Calculated properties

amorphous Al2O3 with 7.2 OH groups/nm², surface Al atom (bonded to 4 O, and to C of the adsorbate; 1.7 Å below the adsorbate-free surface's top heavy atom) beside intact adsorbed 1,3-dimethylimidazol-2-ylidene, coverage 0.90 × 10¹⁴ cm⁻² by PBEsol ΔSCF on r2SCAN+rVV10 geometries (remark: one small patch, and a learned potential made the glass; the surface is metastable, as it has a lower form) -> Al 2p3/2 CLS relative to the substrate component 0.36 eV
pristine AlN(10-10), surface Al atom (bonded to 3 N, and to N of the adsorbate; 0.1 Å below the adsorbate-free surface's top heavy atom) beside intact adsorbed aniline, coverage 1.08 × 10¹⁴ cm⁻² by r2SCAN ΔSCF on r2SCAN+rVV10 geometries (remark: its lab check passed, but had no case like this) -> Al 2p3/2 CLS relative to the substrate component 0.32 eV, Al 2p3/2 initial-state shift vs. the substrate line 0.21 eV, core-hole screening contribution to the Al 2p3/2 BE shift relative to the substrate signal 0.11 eV